First-principles data

reaction GeH4(g) + Si2Cl6(g) → GeH3SiCl3(g) + SiHCl3(g) by transition-state theory with Eckart tunneling on r²SCAN-D4//ωB97X-D3(BJ) (remark: not checked against measurements) => log₁₀[k_∞(100 °C)/(cm³ molec⁻¹ s⁻¹)] -50.8, log₁₀[k_∞(200 °C)/(cm³ molec⁻¹ s⁻¹)] -42.8, log₁₀[k_∞(300 °C)/(cm³ molec⁻¹ s⁻¹)] -37.6, log₁₀[k_∞(400 °C)/(cm³ molec⁻¹ s⁻¹)] -33.9
gas-phase oxidative addition WCp2 + PH3 → WH(PH2)Cp2 by transition-state theory with Eckart tunneling on r²SCAN-D4//ωB97X-D3(BJ) (remark: the same calculation in ωB97M-V missed its lab check on rates; needs a change of spin, so may be far slower; may be far slower at low pressure; a path in another spin may be far faster; strong spin-orbit coupling is left out) => triplet-channel log₁₀[k_∞(100 °C)/(cm³ molecule⁻¹ s⁻¹)] -24.7, triplet-channel log₁₀[k_∞(200 °C)/(cm³ molecule⁻¹ s⁻¹)] -22.2, triplet-channel log₁₀[k_∞(300 °C)/(cm³ molecule⁻¹ s⁻¹)] -20.5, triplet-channel log₁₀[k_∞(400 °C)/(cm³ molecule⁻¹ s⁻¹)] -19.2